CH₃(ads) on O-precovered Ir(111) with an O areal density of 9.7 × 10^14 cm⁻², simulation cell of 1.03 nm² in the surface plane by rev-vdW-DF2 (remark: the layer rearranges into a higher form than its reference, and a lower one may exist; the search may have missed a lower arrangement of the layer) -> shortest adsorbate-to-substrate C–Ir bond distance 2.12 Å, adsorbate C–H bond length 1.10 Å